[r²SCAN+U] K2Ni2Si2O7 (10-10) surface (P6_3/mcm): ionisation energy = 4.18 eV
[DFT (r2SCAN)] CaMgZnP2 (P2/m), (11-1) surface: ionisation energy = 4.05 eV
[DFT (r2SCAN)] LuSBr (001) surface (Pmmn): ionisation energy = 7.08 eV
[DFT (r2SCAN)] Mg3BN3 (110) surface (P4/mmm): ionisation energy = 3.78 eV
[DFT (r2SCAN)] Zn2GeO4 (R-3), (21-31) surface: ionisation energy = 6.79 eV
[DFT (r2SCAN)] OI-TiO2 (111) surface: ionisation energy = 7.38 eV [lab value: TiO2 (anatase, I41/amd): ionisation energy 7.3 eV (valence band maximum relative to vacuum)]
[DFT (r2SCAN)] YAgS2 (100) surface (Pnma): ionisation energy = 6.32 eV
[DFT (r2SCAN)] TaMo2Te5I (010) surface (Pmmn): ionisation energy = 4.74 eV